r²SCAN run on InAl3Sb4 in I4/mmm finished: ρ_calc = 5.717 g/cc, mean nearest-neighbour distance = 2.869 angstrom, lattice parameter along the a axis = 5.830 angstrom, unit-cell parameter c = 11.67 angstrom, mean bond length between the Sb site and its 6 nearest neighbours = 2.917 angstrom
PET-MAD-S 1.6 (machine-learned potential) run on tetragonal As1 Ba1 H1 Hg1 in #129, (001) biaxial strain, ε = -1% finished: lowest optical-branch frequency at the BZ center (negative for an imaginary mode) = 37.57 cm^-1
HSE06 run on trigonal Bi1 Br6 Mg1 Rb1 in #149, lattice parameters set to CsMgBiBr6 values finished: computed bandgap energy = 4.32 eV
PBEsol run on monoclinic Al2 Cu1 Ir2 Pt1 in #5 finished: computed bandgap energy = 0.00 eV